DFT results

Task: estimate the r2SCAN result for the (110) surface of VPd (space group P4/mmm) (5.6 Å film).
Answer: calculated band gap 0.0 eV

Q: What does HSE12s give for CaMg2Cu2 (space group P-1)?
A: The calculated band gap is 0.0 eV.

Task: estimate the HSE06 result for the (100) surface of Ba2HgSb2 (space group Cmc21) (4.9 Å film).
Answer: calculated band gap 1.6 eV

Q: What does AK13 give for CoSbP (space group P21/c)?
A: The calculated band gap is 0.3 eV.

Task: estimate the r2SCAN result for PtNi3(100) surface (space group I4/mmm) (d_slab = 3.6 Å).
Answer: calculated band gap 0.0 eV

Task: estimate the PBEsol result for a (001) film of CaInF6 (about 13 Å thick).
Answer: calculated band gap 0.0 eV

Task: estimate the HSE06 result for Ta2W2C3Si(010) surface (space group C2/m) (d_slab = 7.7 Å).
Answer: calculated band gap 0.0 eV

Task: estimate the PBEsol result for Y4PdZn2Al(10-10) surface (space group R-3m) (d_slab = 4.3 Å).
Answer: calculated band gap 0.0 eV

Q: What does r2SCAN give for UGeTe (space group I4/mmm)?
A: The calculated band gap is 0.0 eV.

Q: What does HSE06 give for ordered In0.2Al0.8P0.2Sb0.8(100) surface (space group I-4) (d_slab = 19.2 Å)?
A: The calculated band gap is 1.1 eV.

Task: estimate the PBEsol result for CrMo2CN2(11-20) surface (space group P-6m2) (d_slab = 4.2 Å).
Answer: calculated band gap 0.0 eV

Q: What does HISS give for a (100) film of InAlO3 (about 10 Å thick (on the ordered crystal's own axes))?
A: The calculated band gap is 4.2 eV.